Computed values

gaseous Hf(vinyl)(NMe2)3⁻, doublet, anion of: tris(dimethylamido)(vinyl)hafnium
functional: ωB97X-D3(BJ)
remark: the ion is at best metastable
Hf-C distance (center to ligand): 2.102 Å
shortest Hf-N distance (center to ligand): 2.100 Å
longest Hf-N distance (center to ligand): 2.109 Å
smallest C-Hf-N angle: 108 degrees
largest C-Hf-N angle: 118 degrees
smallest N-Hf-N angle: 106 degrees